DFT results

Calculations on W$_6$Ag in Fmmm (+1.6% biaxial (100) strain at constant perpendicular cell length) with EAM (force field) yield an E(ε) − E(0) of 14.53 meV per atom and a half-trace of the in-plane stress tensor (compression negative) of 8.626 GPa.
With PET-MAD-S 1.6+D3(BJ) (machine-learned potential), we obtain for HfSn$_4$S$_8$Se$_2$ in P3m1 (remark: without LO-TO splitting) a maximum zone-center phonon frequency (no LO-TO splitting) of 362 cm-1.